diffusion of the interstitial B along the coincidence interface of NiAl(110) with O-terminated α-quartz SiO2(0001), 15:8 coincidence cell, rotation angle 30°, SiO2 strained by 2.9% and 0.8%
functional: PBEsol
remark: the same calculation in r2SCAN missed its lab check; an idealized interface; some host atoms leave their sites in the lowest form
point-defect segregation energy from bulk NiAl (negative if exothermic): -3.22 eV